We ran DFT-PBEsol on GaScB2N4 [Cm] (at the lattice parameters of GaAlB2N4) and found that its lowest zone-centre optic mode frequency (negative when imaginary) is 101.6 cm-1, its ε∞ (isotropic average) is 6.566 and its directionally averaged long-wavelength refractive index is 2.562. We ran DFT-r2SCAN on zirconium germanate [Cmmm] and found that its lowest zone-centre optic mode frequency (negative when imaginary) is 129.7 cm-1.